Formula	Symmetry	Functional	Remark	Formation energy [eV per atom]
tetragonal MgPt$_6$Si	P4/mmm	DFT-PBEsol	-	-0.51
tetragonal Ta$_5$MoPt$_2$	P$\bar{4}$m2	DFT-r2SCAN	-	-0.41
rhombohedral Sc$_3$In$_3$YN$_7$	R3m	mBEEF	doubtful: it includes the strain energy of another functional's geometry	-1.05
Cu5In	C2/m	PET-OMat-S (machine-learned potential)	-	0.03
hexagonal Ga$_3$P$_2$As	P6$_3$mc	DFT (LDA)	-	-0.36
orthorhombic Ta$_6$AgPd$_3$	Amm2	DFT-r2SCAN	-	-0.19
rhombohedral Sn$_2$Cd$_3$SSe$_4$	R3m	vdW-DF2	-	-0.50
orthorhombic TaPt	Pmma	DFT-r2SCAN	-	-0.66
triclinic Ca$_2$ScWS$_3$O$_3$	P1	DFT-r2SCAN	-	-2.27
tetragonal NiCu$_2$Pt	P4/mmm	r2SCAN-L	-	-0.07
monoclinic ordered Ga$_{0.75}$Al$_{0.25}$As$_{0.25}$Sb$_{0.5}$P$_{0.25}$	Pm	DFT-r2SCAN	-	-0.36
Ag2TiSeTe2	Cmc21	DFT-PBEsol	-	-0.31
CuPdP	P4/nmm	DFT-HSE06	doubtful: it includes the strain energy of another functional's geometry	-0.22
rhombohedral In$_7$N$_2$P$_5$	R3m	r2SCAN+D4	-	-0.16
hexagonal V$_2$GeN	P6$_3$/mmc	DFT-r2SCAN	-	-0.79
monoclinic Sr$_2$GeSe$_4$	P2$_1$/m	AM05	-	-1.37
orthorhombic GaAlBP$_3$	Imm2	DFT-PBEsol	-	-0.26
ScRuNiZn	Pmmm	DFT-PBEsol	-	-0.37
Pb4CdSTe4	R3m	SOGGA	-	-0.35
rhombohedral ordered LiCd$_{0.5}$Zn$_{0.5}$As	R3m	RPA@r2SCAN	-	-0.58
Hf5Zr3S4	Cm	DFT-PBEsol	-	-1.13
rhombohedral ScKTe$_2$	R3m	SevenNet-0 (machine-learned potential)	-	-1.21
monoclinic ordered Y$_2$Se$_{1.5}$S$_{0.5}$Te	C2	PET-MAD-S 1.6 (machine-learned potential)	-	-2.07
HgSn2ZnTe4	C2/m	DFT-HSE06	-	-0.21